AuSnSb2 (Cmmm)
functional: DFT (PBEsol)
remark: without LO-TO splitting
highest zone-center phonon: 141 cm⁻¹